crystal & case & method & remark & result \\
\hline
surface reaction CCHCHCCHCHCHCO_ads → CHCHCHCCHCHC_ads + CO_ads over Rh(211) & - & rev-vdW-DF2 & - & C-C distance in the transition state (breaking bond) 1.79 Å; magnitude of the transition state's imaginary frequency (rigid slab) 393 cm-1; net Bader charge on the adsorbate in the transition state -0.89 e; zero-point correction to the forward barrier -0.04 eV \\
the reaction CHCCHCH(C)O* → CHCCH* + CCHO* on Mo(111) & - & rev-vdW-DF2 & - & C-C distance in the transition state (breaking bond) 1.91 Å; magnitude of the transition state's imaginary frequency (rigid slab) 324 cm-1; net Bader charge on the adsorbate in the transition state -2.99 e; zero-point correction to the forward barrier -0.11 eV \\
the reaction CH3C(C)CC(CH3)CO* → CH3C(C)CCCH3* + CO* on Ru(10-11) & - & rev-vdW-DF2 & - & C-C distance in the transition state (breaking bond) 1.67 Å; magnitude of the transition state's imaginary frequency (rigid slab) 282 cm-1; net Bader charge on the adsorbate in the transition state -1.16 e; zero-point correction to the forward barrier -0.07 eV \\
C$_2$H$_2$(ads) → 2 CH(ads) on Ir(111) with 15.5 preadsorbed Zn atoms per nm² & slab area 1.03 × 10⁻¹⁴ cm² per cell & rev-vdW-DF2 & the saddle has no imaginary mode on a rigid slab & C-C distance in the transition state (breaking bond) 2.53 Å; net Bader charge on the adsorbate in the transition state -1.36 e; zero-point correction to the forward barrier -0.09 eV \\
decomposition of adsorbed CCC to adsorbed C2 and adsorbed atomic carbon on Si-terminated Mo$_5$Si$_3$(110) & - & rev-vdW-DF2 & the saddle has no imaginary mode on a rigid slab & C-C distance in the transition state (breaking bond) 2.16 Å; net Bader charge on the adsorbate in the transition state -3.44 e; zero-point correction to the forward barrier -0.08 eV \\
the reaction CH3C(CH)CH* → CH3CCH* + CH* on Si-terminated Mo3Si(110) & - & rev-vdW-DF2 & - & C-C distance in the transition state (breaking bond) 1.92 Å; magnitude of the transition state's imaginary frequency (rigid slab) 348 cm-1; net Bader charge on the adsorbate in the transition state -2.10 e; zero-point correction to the forward barrier -0.09 eV \\